Calculated properties

DFT-LDA run on MoTa3 (P4/nmm, No. 129) finished: density of states within about 0.4 eV of the Fermi level = 1.098 states/eV per atom
mBEEF run on AuCrPd2 (P4/mmm, No. 123), tungsten substituting for chromium (W_Cr), substitution level 1/8 finished: density of states within about 0.4 eV of the Fermi level = 0.689 states/eV per atom, spin polarisation near the Fermi level = 66.17 %, net spin moment of the cell = 26.69 μB, largest spin moment on one atom = 3.766 μB